First-principles data

* RuTaB in Pmma: r²SCAN resistivity times mean free path along worst axis 66.0 ×10⁻¹⁶ Ω m²